We ran PET-MAD-S 1.6 (machine-learned potential) on ZnRa₂F₆ in P3̄m1, no. 164 (remark: without LO-TO splitting) and found that its highest optical phonon frequency at Γ is 394 cm^-1. We ran r2SCAN meta-GGA on IrTi₃Hf₂ in R3̄m, no. 166 (remark: without LO-TO splitting) and found that its highest optical phonon frequency at Γ is 354 cm^-1. When ZnCaSr₂ in P4mm, no. 99 is calculated with DFT (PBEsol) (remark: without LO-TO splitting), the highest optical phonon frequency at Γ is 156 cm^-1. We ran r2SCAN+D3(BJ) on BiZnCsBr₆ in P312, no. 149 (remark: without LO-TO splitting) and found that its highest optical phonon frequency at Γ is 174 cm^-1.